First-principles data

PBEsol predicts that the (100) surface of MoNi5 [Cmmm] (7.1 Å film) has a N(E) within ~0.2 eV of EF of 1.142 states/eV per atom.
BEEF-vdW gives a (100)-oriented orthorhombic Zn2AgLa surface [Pnma, No. 62] (10.5 Å film) a N(E) within ~0.2 eV of EF of 0.757 states/eV per atom.
PBEsol gives rhombohedral Pt3Ca4 [R-3m, No. 166] a N(E) within ~0.2 eV of EF of 0.336 states/eV per atom, a shear modulus (VRH average) of 27.24 GPa, a Young's modulus E in the Hill approximation of 71.08 GPa, a C11 of 97.22 GPa, a C12 of 46.97 GPa and a C13 of 41.67 GPa.
LDA predicts that a (0001) film of Fe2Co3 (about 10 Å thick ({111} on the underlying cubic axes), with Ni for the outermost Fe) has a N(E) within ~0.2 eV of EF of 1.247 states/eV per atom, a spin polarisation near the Fermi level of -71.62 % and a highest spin moment of any atom of 1.590 μB.
PBEsol gives a film, in (100) orientation, of Al5Ni2Ti (about 8 Å thick (on the ordered crystal's own axes), with Si for the outermost Al) a N(E) within ~0.2 eV of EF of 0.517 states/eV per atom.
BEEF-vdW gives a (001)-oriented monoclinic Pt4Co2Fe3 surface [C2/m, No. 12] (15.0 Å film) a N(E) within ~0.2 eV of EF of 0.765 states/eV per atom, a spin polarisation near the Fermi level of -46.52 % and a highest spin moment of any atom of 3.112 μB.
r2SCAN+SOC predicts that the (0001) surface of LaY4 [R-3m] (14.4 Å film) has a N(E) within ~0.2 eV of EF of 1.678 states/eV per atom.
HSE06 gives the (10-10) surface of RuZn2Si [P63/mmc] (3.4 Å film) (remark: doubtful) a N(E) within ~0.2 eV of EF of 0.337 states/eV per atom.